Crystal; Space group; System; Theory; Result; experiment
cubic strontium fluoride; Fm3̄m; under biaxial strain of -2.25% in the (001) plane, other dimensions fixed; PBEsol; "lowest optical phonon at the zone centre (negative if imaginary) 242.2 cm⁻¹; mean electronic relative permittivity 2.316; long-wavelength refractive index (mean over directions) 1.522; birefringence (extraordinary less ordinary index) 0.008"; "SrF2 (Fm-3m): refractive index 1.438 (single crystal, at 589 nm, undoped, refractometer); unstrained SrF2 (Fm-3m): electronic permittivity 2.08 (square of refractive index, labelled sodium D line)"
β-strontium cyanamide; R3̄m; -; r2SCAN; lowest optical phonon at the zone centre (negative if imaginary) 207.0 cm⁻¹; -
Mn₃Au₃O₈; R32; -; PET-OMat-S (machine-learned potential); lowest optical phonon at the zone centre (negative if imaginary) -101.1 cm⁻¹; -
B2NP; R3m; -; PBE; "lowest optical phonon at the zone centre (negative if imaginary) 296.9 cm⁻¹; mean electronic relative permittivity 7.777"; -